Calculated properties

Sc5Se4S in Immm / hybrid DFT (HSE06) / electronic density of states near the Fermi level (within about 0.4 eV): 0.494 states/eV per atom
Ir3RuCa2Si4 in P-4m2, neutral Ru interstitial (Ru_i), periodic cell with 40 atoms / hybrid DFT (HSE06) / electronic density of states near the Fermi level (within about 0.4 eV): 0.296 states/eV per atom
TaW4N5 in P-6m2, neutral N vacancy (site 3 of 3), 40-atom cell / r2SCAN+SOC / electronic density of states near the Fermi level (within about 0.4 eV): 0.395 states/eV per atom
Cr2ZnTe4 in Fd-3m, neutral vacancy on the Cr sublattice (V_Cr), periodic cell with 28 atoms / r2SCAN+rVV10 / electronic density of states near the Fermi level (within about 0.4 eV): 0.315 states/eV per atom / spin polarization near the Fermi level: 30.95 % / net spin magnetisation per cell: 18.89 μB / largest atomic spin magnetic moment: 3.292 μB